Simulation summary

## Y4S3 (Cmmm)
r²SCAN results
ρ: 4.58 g/cm3
signed distance to the hull of all other phases (positive above): 1 meV/atom
cohesive energy: 5.57 eV per atom
total DOS at the Fermi energy: 0.45 per eV per atom

## BHf4N2(31-1) slab (C2/m, #12)
the study of adsorption in HSE06+D4 (starting from r²SCAN's structures) results
ΔE_H* (HSE06+D4): -0.986 eV

## YMg4Pd2 (P42/mnm)
r²SCAN results
net spin moment: 0.00 μ_B/atom

## chalcopyrite ZnSnP2 (I-42d), (112) surface
r²SCAN results
remark: may be polar
γ_surf: 1.01 J/m^2

## CuGa2Ti(211) slab (P4/mmm, #123)
r²SCAN results
work function: 4.25 eV

## LiMg3O5V(010) slab (Cm, #8), on: anion
r²SCAN+U+rVV10 results
ΔE_H* (anion site): 0.89 eV

## Cu4Ga3Hg8NbS16 (I-4, #82)
r²SCAN results
E_form: -0.44 eV per atom

## AsHf2Zr(011) slab (Cmcm, #63)
r²SCAN results
γ_surf: 2.02 J/m^2